Crystal	Symmetry	System	Theory	E_f(V_O) at E_F = E_VBM + E_g/2 in the O-poor limit [eV]
TiSn2O6	Pnn2, #34	V(O) defect	the study of a defect (r2SCAN, against HSE06's band edges, with one trapped carrier's self-interaction removed)	-0.28
Sc3AlO6	R-3, #148	V(O) defect	the study of a defect (r2SCAN, against HSE06's band edges)	0.12